* clean Pt(111), surface Pt atom (bonded to 9 Pt, and to Cl of the adsorbate; level with the adsorbate-free surface's top heavy atom; one of 4 alike) beside the adsorbed product of the step HfCl4 → HfCl3* + Cl*, coverage 0.94 per nm²: PBEsol ΔSCF on r2SCAN+rVV10 geometries (remark: its lab check passed, but had no case like this; the program warned about the relaxation's electronic state; the product may have lower forms) Pt 4f7/2 core-level binding energy relative to E_F (calibrated against one experimental peak) 70.92 eV, XPS chemical shift of Pt 4f7/2 from the substrate component -0.14 eV